r²SCAN+U run on Rb2ScCrF6 (I4/mmm) finished: computed band gap = 1.2 eV
r²SCAN run on Li3DyS3 (P-31m) finished: crystallographic density Dx = 3.48 g/cm3, energy relative to competing phases = 41 meV/atom
r²SCAN run on MnPtSb (F-43m) finished: bulk modulus B0 = 118 GPa
HSE06 run on monoclinic La2TaSbO8 (#8) finished: net spin moment = 0.0 μB/atom